A (1 3 1) slab of La₃CS₂ (C2/m, monoclinic) was studied in r²SCAN, where its E_surf equals 0.64 J m⁻². Within r²SCAN+rVV10, a (3 1 0) slab of InZnAgSe₃ (C222₁, orthorhombic) is found to have an E_surf of 0.47 J m⁻². Within r²SCAN, a (3 3 1) slab of InHfCu₂ (Fm-3m, cubic) is found to have an E_surf of 1.61 J m⁻². Within r²SCAN, a (0 1 1) slab of AlFe₁₄V (Cmmm, orthorhombic) is found to have an E_surf of 2.48 J m⁻². A (11-20) slab of GaCo₃Nb₂ (P6₃/mmc, hexagonal) was studied in r²SCAN, where its E_surf equals 2.45 J m⁻². A (1 1 0) slab of Ra₄OF₆ (P4₂/nmc, tetragonal) was studied in r²SCAN, where its E_surf equals 0.41 J m⁻². Within r²SCAN, a (0 0 1) slab of TcV₃B₄ (Pmm2, orthorhombic) is found to have an E_surf of 3.37 J m⁻². A (11-20) slab of wurtzite LiBr (P6₃mc, hexagonal) was studied in r²SCAN, where its E_surf equals 0.21 J m⁻².